Computed values

At the PBEsol+DMFT level, orthorhombic YNi3Al2 intermetallic [Cmmm] shows a maximum long-time d-shell magnetic moment in the paramagnetic phase of 0.086 μ_B, a largest instantaneous d-shell magnetic moment of 0.992 μ_B and a quasi-particle mass in units of the bare band mass of 1.236. At the PBEsol+DMFT level, tetragonal Ta3Cr intermetallic [P4/mmm] (biaxial ε_∥ = -2%, (100) plane) shows a maximum long-time d-shell magnetic moment in the paramagnetic phase of 0.363 μ_B, a largest instantaneous d-shell magnetic moment of 1.918 μ_B and a quasi-particle mass in units of the bare band mass of 1.149. According to PBEsol+DMFT, monoclinic TiIn intermetallic [P21/m] has a maximum long-time d-shell magnetic moment in the paramagnetic phase of 0.467 μ_B, a largest instantaneous d-shell magnetic moment of 1.720 μ_B and a quasi-particle mass in units of the bare band mass of 1.458. At the PBEsol+DMFT level, tetragonal PtPd2Cd intermetallic [P4/mmm] shows a maximum long-time d-shell magnetic moment in the paramagnetic phase of 0.042 μ_B, a largest instantaneous d-shell magnetic moment of 0.629 μ_B and a quasi-particle mass in units of the bare band mass of 1.036. At the PBEsol+DMFT level, rhombohedral Ba2CoGa intermetallic [R3m] shows a maximum long-time d-shell magnetic moment in the paramagnetic phase of 0.356 μ_B, a largest instantaneous d-shell magnetic moment of 1.449 μ_B and a quasi-particle mass in units of the bare band mass of 1.269. At the PBEsol+DMFT level, triclinic LiSrCuClF5 [P1] shows a maximum long-time d-shell magnetic moment in the paramagnetic phase of 1.795 μ_B and a largest instantaneous d-shell magnetic moment of 1.843 μ_B. According to PBEsol+DMFT, LiTiRhPb [F-43m] (at 10 GPa) has a maximum long-time d-shell magnetic moment in the paramagnetic phase of 0.054 μ_B and a largest instantaneous d-shell magnetic moment of 1.635 μ_B. At the PBEsol+DMFT level, cubic yttrium nickel antimonide (YNiSb) [F-43m] shows a maximum long-time d-shell magnetic moment in the paramagnetic phase of 0.000 μ_B and a largest instantaneous d-shell magnetic moment of 0.948 μ_B.